| formula | method | remark | γGB [J/m^2] | excess volume per unit interface area [Å] |
|---|---|---|---|---|
| Σ3 (22-1)/(001) [1-10] asymmetric tilt grain boundary in aluminum, fcc phase | r²SCAN | this method missed its lab check | 0.469 | 0.24 |